MS2 predicts that W3MoO6 [R3, No. 146] (remark: doubtful: it includes the strain energy of another functional's geometry) has an excess enthalpy over a mechanical mixture of R-3c Mo2O3 and R-3c W2O3 of -7.348 meV/atom.